Calculated properties

Compound	Symmetry	System	Theory	Result
Ag2CdZn3Ga2S8	P1	ε_[010] = +3%, uniaxial	LDA	calculated band gap Eg 1.2 eV
Mg2Sb2O7	C2/m	-	optB88-vdW	average electron effective mass 0.31 m_0